Computed values

At the PBEsol level, hexagonal Si3Ti5 (space group P63/mcm) (Mn5Si3-type structure, in tension along [0001], other stresses relaxed) shows a σ_true at 1% tensile strain of 2.62 GPa, a σ_true at 2.5% tensile strain of 6.26 GPa, a σ_true at 5% tensile strain of 11.6 GPa and a σ_true at 7.5% tensile strain of 16.0 GPa. According to HSE06, a defect pair of a lithium atom occupying a gallium lattice site and a nitrogen atom occupying an oxygen lattice site (Li_Ga–N_O) in monoclinic Ga2O3 (charge +1, spin 1, on the Ga site with 4 O at a mean 1.84 Å and the O site with 3 Ga at a mean 1.91 Å, about C1 symmetry, nucleus: Li with 3 O at 1.76 to 1.92 Å and 1 N at 2.36 Å, part of the defect, 2.36 Å from the atom with the most spin) has a ⁷Li isotropic hyperfine coupling constant of 1.40 MHz, a ⁷Li dipolar hyperfine coupling T (A∥ = a_iso + 2T) of 2.02 MHz, a nuclear quadrupole coupling constant of lithium-7 of 0.42 MHz, a quadrupole asymmetry parameter of 0.48 and a Voronoi atomic spin population ρ of 0.009 electrons. According to PBEsol on HSE06 geometries, Sn on Ga's site with added F (charge 0; 5.0 Å into the amorphous InGaZnO4 from the interface; nearest its centre are F at 1.0 Å, Sn at 1.0 Å and O at 2.0 Å) in a stack of amorphous SiO2 on amorphous InGaZnO4 (model 2) (remark: atoms' shifts narrowly missed their lab check; one small model of the interface) has a defect-induced Zn 2p core-level binding-energy shift without final-state effects, for an individual atom 3.5 Å from the defect centre of 0.24 eV, a defect-induced O 1s core-level binding-energy shift without final-state effects, for an individual atom 3.5 Å from the defect centre of -0.27 eV, a defect-induced O 1s core-level binding-energy shift without final-state effects, for an individual atom 3.6 Å from the defect centre of -0.12 eV, a defect-induced Ga 2p core-level binding-energy shift without final-state effects, for an individual atom 3.7 Å from the defect centre of -0.03 eV and a defect-induced O 1s core-level binding-energy shift without final-state effects, for an individual atom 3.9 Å from the defect centre of -0.03 eV. At the HSE06 level, a rhenium atom occupying an indium lattice site (Re_In) in bixbyite In2O3 (on the In site with 6 O neighbours at a mean 2.19 Å, net spin 0 μB at charge +4 and 1 μB at charge +3) (remark: the host also self-traps holes; such barriers missed their lab check, and real ones can be far lower) shows a ΔEb for hole capture, q = +3 (classical, from potential energy curves along the configuration coordinate) of 0.00 eV and a Marcus barrier for hole capture in charge state +3 of 0.00 eV. At the LDA on r2SCAN+rVV10 geometries level, a short-circuited TiC(110)/wurtzite AlN(0001)/TiC(110) capacitor (8 cation planes thick, rock-salt TiC strained to fit the film, single domain) (remark: the same calculation in HSE06 missed its lab check; an electrode reconstructed; an interface reacted) shows an electron Schottky barrier height with polarization pointing away from the interface of 2.33 eV, a Schottky barrier for electrons ΦBn (P toward the contact) of 1.92 eV, a hole Schottky barrier height with polarization pointing away from the interface of 1.97 eV and a hole SBH at the interface on the head side of the polarization vector of 2.39 eV. According to HSE06 on r2SCAN geometries, an extra Sc atom in organosilicate glass (SiCOH) with one methyl group to each Si (charge +2, Fermi level at mid-gap, mean over cells' lowest sites) (remark: not checked against measurements; the glass is a bond-switching model) has a solution energy relative to a free scandium atom of -2.92 eV. According to DD-PBE0 on HSE06 geometries, a defect pair of an oxygen atom occupying a carbon lattice site and a titanium atom occupying a silicon lattice site (O_C–Ti_Si) in 4H-CSi (4H polytype, charge +1, spin 1/2, on the hexagonal site of C and the quasi-cubic site of Si, about Cs symmetry, nucleus: C with 3 Si at 1.85 to 1.86 Å and 1 Ti at 2.14 Å, 2.14 Å from the atom with the most spin) has a ¹³C isotropic hyperfine parameter a_iso of -15.7 MHz, an axial component b of the carbon-13 hyperfine tensor (A∥ = a + 2b) of -0.83 MHz and a Voronoi atomic spin population ρ of 0.014 electrons. According to r2SCAN, a defect pair of a carbon atom occupying an arsenic lattice site and a carbon atom occupying an arsenic lattice site (C_As–C_As) in cubic AsB (charge 0, Cs symmetry, local vibrational mode: the 2nd highest of 12 found about its light atoms) (remark: the structure may be metastable in r2SCAN; a nearby empty level may soften the modes too much; further local modes may be missing) has a change in harmonic wavenumber when both of the defect's carbon-12 atoms are replaced by carbon-13 of -20.5 cm⁻¹ and a harmonic isotope shift for ¹¹B → ¹⁰B at a B atom 1.63 Å from the defect's C of 10.8 cm⁻¹. According to HISS, a nitrogen atom occupying an oxygen lattice site (N_O) in tetragonal O4SiZr (space group I41/amd) (net spin 2 μB at charge +3 and 1 μB at charge +2, in a metastable form at charge +2) (remark: one charge is never the lowest (negative U); the same atoms are lower as another defect; such values missed their lab check) has an E(q = +3, Req of q = +2) − E(q = +3, Req of q = +3) of 1.76 eV, a dimensionless Huang–Rhys coupling constant S for the defect relaxing in charge state +3 from its charge +2 geometry of 58, an effective mode energy in charge state +3, one-dimensional +3/+2 configuration coordinate of 27 meV, an E(q = +2, Req of q = +3) − E(q = +2, Req of q = +2) of 2.07 eV, a dimensionless Huang–Rhys coupling constant S for the defect relaxing in charge state +2 from its charge +3 geometry of 46 and an effective mode energy in charge state +2, one-dimensional +3/+2 configuration coordinate of 41 meV. At the RPBE level, Ar at the (10-12)[1-210] symmetric tilt grain boundary of hcp Ru (one solute atom per 0.69 nm²) (remark: the same calculation in r2SCAN missed its lab check) shows a solute binding energy at the most stable site relative to a substitutional site in bulk Ru, negative if bound of -1.46 eV. At the RPBE level, W at the Σ11 (332)[1-10] STGB of Cu (fcc) (0.83 solute atoms per nm²) (remark: the same calculation in r2SCAN missed its lab check) shows a segregation energy at the most stable site, relative to the most stable site in bulk Cu (negative = bound) of -0.09 eV. According to r2SCAN, a defect pair of a lanthanum atom occupying a hafnium lattice site and a hydrogen interstitial (La_Hf–H_i) in baddeleyite-type HfO2 (in its lowest form at each charge) (remark: the supercell may bias an open shell's anisotropy; not checked against measurements) has a lowest principal elastic dipole moment at charge +1 and EF = Ev (positive sign: defect expands the lattice) of 10.9 eV, an intermediate principal double-force moment of the defect (elastic dipole, positive = expansive), charge +1, Fermi level at the top of the valence band of 19.3 eV and a largest principal value of the elastic dipole tensor in charge state +1 with the Fermi level at the VBM (positive for lattice expansion) of 29.2 eV.